Calculated properties

PET-OMat-S (machine-learned potential) gives zinc-blende CdS (space group F-43m) a directionally averaged lattice thermal conductivity κL at 300 K of 17.51 W/m-K and an orientation-averaged phonon thermal conductivity at 300 K for isotopically pure material of 18.42 W/m-K. Experiment gives CdS (phase not stated) a thermal conductivity of 0.16 W/(cm K) (300 K, lattice part).
r2SCAN predicts that calcium fluoride (space group Fm-3m) (remark: doubtful) has a directionally averaged lattice thermal conductivity κL at 300 K of 10.97 W/m-K and an orientation-averaged phonon thermal conductivity at 300 K for isotopically pure material of 11.03 W/m-K. In experiments on CaF2 (Fm-3m), the thermal conductivity is 10 W/(m K) (cubic).
PET-OMAD-S (machine-learned potential) gives corundum-type indium(III) sulfide a directionally averaged lattice thermal conductivity κL at 300 K of 3.529 W/m-K, a κL (⊥ c, 300 K) of 3.158 W/m-K, a phonon thermal conductivity along the c-axis at 300 K of 4.270 W/m-K and an orientation-averaged phonon thermal conductivity at 300 K for isotopically pure material of 3.534 W/m-K.
PET-OMat-S (machine-learned potential) gives ordered Mg₀.₂₅Zn₀.₇₅O (space group P-4m2) (+1% biaxial strain in the (001) plane) a directionally averaged lattice thermal conductivity κL at 300 K of 28.75 W/m-K, a κL (⊥ c, 300 K) of 29.95 W/m-K, a phonon thermal conductivity along the c-axis at 300 K of 26.36 W/m-K and an orientation-averaged phonon thermal conductivity at 300 K for isotopically pure material of 30.66 W/m-K.
PET-OMAD-S (machine-learned potential) gives HfSnO4 (space group I-4m2) (+0.8% biaxial strain in the (110) plane) a directionally averaged lattice thermal conductivity κL at 300 K of 16.78 W/m-K, a κL (⊥ c, 300 K) of 20.46 W/m-K, a phonon thermal conductivity along the c-axis at 300 K of 9.438 W/m-K and an orientation-averaged phonon thermal conductivity at 300 K for isotopically pure material of 16.97 W/m-K.
r2SCAN predicts that CdMg₂O₅Zn₂ (space group R-3m) has a directionally averaged lattice thermal conductivity κL at 300 K of 6.968 W/m-K, a κL (⊥ c, 300 K) of 7.785 W/m-K, a phonon thermal conductivity along the c-axis at 300 K of 5.335 W/m-K and an orientation-averaged phonon thermal conductivity at 300 K for isotopically pure material of 7.095 W/m-K.
r2SCAN gives ordered CdSe₀.₂₅S₀.₇₅ (space group P-43m) a directionally averaged lattice thermal conductivity κL at 300 K of 9.875 W/m-K and an orientation-averaged phonon thermal conductivity at 300 K for isotopically pure material of 10.19 W/m-K.
PET-MAD-S 1.6 (machine-learned potential) gives HfZrO4 (space group Cmmm) a directionally averaged lattice thermal conductivity κL at 300 K of 19.94 W/m-K and an orientation-averaged phonon thermal conductivity at 300 K for isotopically pure material of 20.13 W/m-K.